DFT results

r²SCAN+rVV10 gives BP (boron phosphide) (P-6m2) a shear modulus (Hill average) of 47.23 GPa, a Young's modulus (Hill average) of 116.1 GPa, an elastic constant C11 of 417.4 GPa, an elastic constant C12 of 110.8 GPa and an elastic constant C13 of -1.15 GPa. Measurements on BP (F-43m) find a shear modulus of 136 GPa and a Young's modulus of 324 GPa.
PET-MAD-S 1.6 (machine-learned potential) predicts that pyrite-type zinc diselenide (Pa-3) has a shear modulus (Hill average) of 34.50 GPa, a Young's modulus (Hill average) of 87.57 GPa, an elastic constant C11 of 95.67 GPa, an elastic constant C12 of 46.99 GPa and an elastic constant C44 of 43.58 GPa.
PBE gives ordered In0.25Ga0.75N (P3m1) a shear modulus (Hill average) of 83.72 GPa, a Young's modulus (Hill average) of 212.6 GPa, an elastic constant C11 of 271.0 GPa, an elastic constant C12 of 99.75 GPa and an elastic constant C13 of 80.87 GPa.
PBEsol gives CsRbPtI6 (F-43m) a shear modulus (Hill average) of 5.98 GPa, a Young's modulus (Hill average) of 15.37 GPa, an elastic constant C11 of 17.06 GPa, an elastic constant C12 of 9.29 GPa and an elastic constant C44 of 7.99 GPa.
Stillinger-Weber (force field) gives Cd3SeTe2 (Imm2) a shear modulus (Hill average) of 22.87 GPa, a Young's modulus (Hill average) of 58.85 GPa, a Poisson's ratio (Hill average) of 0.286, a longitudinal speed of sound in a polycrystal of 3.614 km/s, a transverse speed of sound in a polycrystal of 1.977 km/s and an elastic Debye temperature of 207.3 K.
vdW-DF-cx predicts that 1T-zirconium diselenide (constrained to the SnSe2 lattice) has a shear modulus (Hill average) of 23.85 GPa, a Young's modulus (Hill average) of 57.31 GPa, an elastic constant C11 of 94.93 GPa, an elastic constant C12 of 15.19 GPa and an elastic constant C13 of 10.93 GPa.
MACE-MPA-0 (machine-learned potential) gives Mo2Fe2N (P4/mmm) a shear modulus (Hill average) of 88.92 GPa, a Young's modulus (Hill average) of 233.1 GPa, an elastic constant C11 of 308.6 GPa, an elastic constant C12 of 188.2 GPa, an elastic constant C13 of 109.9 GPa and an elastic constant C33 of 414.1 GPa.
MACE-MPA-0 (machine-learned potential) predicts that ScGaAl2Se6 (R3) has a shear modulus (Hill average) of 25.28 GPa, a Young's modulus (Hill average) of 67.14 GPa, an elastic constant C11 of 102.7 GPa, an elastic constant C12 of 51.42 GPa, an elastic constant C13 of 42.19 GPa and an elastic constant C33 of 108.2 GPa.
MACE-MPA-0 (machine-learned potential) predicts that KMgHBr2 (Pmmm) has a shear modulus (Hill average) of 17.59 GPa, a Young's modulus (Hill average) of 43.42 GPa, a Poisson's ratio (Hill average) of 0.234, a longitudinal speed of sound in a polycrystal of 4.034 km/s, a transverse speed of sound in a polycrystal of 2.377 km/s and an elastic Debye temperature of 272.2 K.
MACE-MPA-0+D3(BJ) (machine-learned potential) predicts that CTi2O6 (C2) has a shear modulus (Hill average) of 15.10 GPa, a Young's modulus (Hill average) of 39.59 GPa, a Poisson's ratio (Hill average) of 0.311, a longitudinal speed of sound in a polycrystal of 4.424 km/s, a transverse speed of sound in a polycrystal of 2.316 km/s and an elastic Debye temperature of 325.1 K.
EAM (force field) gives AlNiCu (P3m1) (remark: doubtful: it relaxed to a cell whose proportions differ from the given one's by over 8%) a shear modulus (Hill average) of 24.66 GPa, a Young's modulus (Hill average) of 65.90 GPa, an elastic constant C11 of 109.6 GPa, an elastic constant C12 of 48.84 GPa, an elastic constant C13 of 38.91 GPa and an elastic constant C33 of 131.1 GPa.
PET-OMat-S (machine-learned potential) predicts that In2B3As2Sb3 (Cm) has a shear modulus (Hill average) of 22.29 GPa, a Young's modulus (Hill average) of 58.46 GPa, a Poisson's ratio (Hill average) of 0.311, a longitudinal speed of sound in a polycrystal of 3.661 km/s, a transverse speed of sound in a polycrystal of 1.916 km/s and an elastic Debye temperature of 230.3 K.
SevenNet-0 (machine-learned potential) predicts that Ca2ZnO3 (P-6m2) has a shear modulus (Hill average) of 31.57 GPa, a Young's modulus (Hill average) of 84.83 GPa, an elastic constant C11 of 117.6 GPa, an elastic constant C12 of 89.34 GPa, an elastic constant C13 of 56.45 GPa and an elastic constant C33 of 176.0 GPa.
PET-OMAD-S (machine-learned potential) gives HfZr5C3N3 (Cm) a shear modulus (Hill average) of 152.0 GPa, a Young's modulus (Hill average) of 374.1 GPa, a Poisson's ratio (Hill average) of 0.231, a longitudinal speed of sound in a polycrystal of 7.324 km/s, a transverse speed of sound in a polycrystal of 4.332 km/s and an elastic Debye temperature of 621.0 K.
PET-OMat-S (machine-learned potential) predicts that Ni6Ge2Si (P-6) has a shear modulus (Hill average) of 63.98 GPa, a Young's modulus (Hill average) of 171.1 GPa, an elastic constant C11 of 285.1 GPa, an elastic constant C12 of 140.0 GPa, an elastic constant C13 of 152.1 GPa and an elastic constant C33 of 174.2 GPa.
MACE-MPA-0 (machine-learned potential) gives WCoCu (P3112) a shear modulus (Hill average) of 66.31 GPa, a Young's modulus (Hill average) of 181.4 GPa, an elastic constant C11 of 367.4 GPa, an elastic constant C12 of 187.0 GPa, an elastic constant C13 of 147.3 GPa and an elastic constant C33 of 367.9 GPa.
PET-OMat-S (machine-learned potential) gives FeCo2Ni (P-6m2) a shear modulus (Hill average) of 80.07 GPa, a Young's modulus (Hill average) of 203.9 GPa, an elastic constant C11 of 301.4 GPa, an elastic constant C12 of 145.3 GPa, an elastic constant C13 of 61.65 GPa and an elastic constant C33 of 239.0 GPa.
PBE gives Ba2ScBiO6 (P4/mmm) (remark: doubtful) a shear modulus (Hill average) of 71.83 GPa, a Young's modulus (Hill average) of 178.1 GPa, a Poisson's ratio (Hill average) of 0.239, a longitudinal speed of sound in a polycrystal of 5.593 km/s, a transverse speed of sound in a polycrystal of 3.274 km/s and an elastic Debye temperature of 433.7 K.
MACE-MPA-0 (machine-learned potential) gives HgZn2O3 (C2) a shear modulus (Hill average) of 28.20 GPa, a Young's modulus (Hill average) of 77.90 GPa, a Poisson's ratio (Hill average) of 0.381, a longitudinal speed of sound in a polycrystal of 4.455 km/s, a transverse speed of sound in a polycrystal of 1.954 km/s and an elastic Debye temperature of 271.1 K.
PBEsol gives GaSb (gallium antimonide) (R-3m) a shear modulus (Hill average) of 28.67 GPa, a Young's modulus (Hill average) of 72.16 GPa, an elastic constant C11 of 90.14 GPa, an elastic constant C12 of 30.42 GPa, an elastic constant C13 of 26.35 GPa and an elastic constant C33 of 102.0 GPa. Experimentally, GaSb (F-43m) has a Young's modulus of 85 GPa (polycrystal, 298 K). Experimentally, GaSb (phase not stated) has a shear modulus of 34.2 GPa (isotropic average).
MACE-MPA-0+D3(BJ) (machine-learned potential) gives Ga2AlP2As (P3m1) (constrained to the In2AlP2As lattice) a shear modulus (Hill average) of 33.04 GPa, a Young's modulus (Hill average) of 75.97 GPa, an elastic constant C11 of 87.64 GPa, an elastic constant C12 of 15.58 GPa, an elastic constant C13 of 6.86 GPa and an elastic constant C33 of 91.44 GPa.
PET-OMat-S (machine-learned potential) predicts that ordered ScSe0.75S0.25 (Pm-3m) has a shear modulus (Hill average) of 31.66 GPa, a Young's modulus (Hill average) of 84.16 GPa, an elastic constant C11 of 185.9 GPa, an elastic constant C12 of 30.13 GPa and an elastic constant C44 of 15.53 GPa.
PBEsol predicts that wurtzite gallium arsenide (P63mc) has a shear modulus (Hill average) of 42.31 GPa, a Young's modulus (Hill average) of 105.5 GPa, an elastic constant C11 of 132.0 GPa, an elastic constant C12 of 45.45 GPa and an elastic constant C13 of 29.33 GPa. In experiments on GaAs (F-43m), the shear modulus is 46.6 GPa and the Young's modulus is 123 GPa.
PET-OMat-S (machine-learned potential) gives Ru4Ge3C (R3) a shear modulus (Hill average) of 61.14 GPa, a Young's modulus (Hill average) of 163.8 GPa, an elastic constant C11 of 262.0 GPa, an elastic constant C12 of 118.7 GPa, an elastic constant C13 of 115.8 GPa and an elastic constant C33 of 315.6 GPa.